Computed values

When CdZn2Te3 (P3m1, #156) is calculated with DFT-HSE06, the density ρ is 5.576 g/cm3, the avg. NN distance r_NN is 2.687 Å, the lattice constant a is 4.438 Å, the lattice parameter c is 10.93 Å and the Cd-site bond length averaged over the 4 nearest neighbours is 2.798 Å.

When CuZnHgBS4 (I-4, #82) is calculated with DFT-HSE06, the density ρ is 5.402 g/cm3, the avg. NN distance r_NN is 2.115 Å, the lattice constant a is 5.376 Å, the lattice parameter c is 9.966 Å, the average bond length from Hg to its 4 closest atoms is 2.565 Å and the average bond length from Zn to its 4 closest atoms is 2.348 Å.

When NbRh2Al3 (P4/mmm, #123) (under biaxial strain of -2% in the (001) plane) is calculated with DFT-PBEsol, the lowest zone-center optical phonon frequency (negative if imaginary) is 116.6 cm^-1.

When Hf8CuRuRh2 (I4/mmm, #139) is calculated with PET-MAD-S 1.6 (machine-learned potential), the lowest zone-center optical phonon frequency (negative if imaginary) is 58.84 cm^-1.

When Pd3In (Pm-3m) is calculated with DFT-HSE06 (remark: doubtful: the k-mesh, or the interpolation on it, may be too coarse), the density of states N(E) averaged over approximately E_F ± 0.2 eV is 0.487 states/eV per atom.

When CaBi2O4 (C2/m, #12) is calculated with DD-r²SCANH, the theoretical bandgap is 3.58 eV.

We ran DFT-HSE06 on 8H-ZnS ((10-10) biaxial strain, ε_∥ = -3.6%, ε_⊥ = 0) and found that its theoretical minimum direct band gap is 3.587 eV, its E_strain is 30.46 meV per atom and its mean in-plane normal stress in the tension-positive convention is -7.296 GPa. Experiment gives unstrained ZnS (8H, P63mc) a band gap of 3.83 eV.

When MoIr (P-6m2, #187) is calculated with DFT-PBEsol, the density of states N(E) averaged over approximately E_F ± 0.2 eV is 0.757 states/eV per atom, the average band velocity magnitude at E_F is 5.918 10⁵ m/s, the intraband plasma frequency ω_p (isotropic average) is 7.420 eV, the in-plane Drude plasma frequency is 7.537 eV, the c-axis unscreened plasma energy is 7.179 eV and the direction-averaged ρλ is 5.850 10⁻¹⁶ Ω m².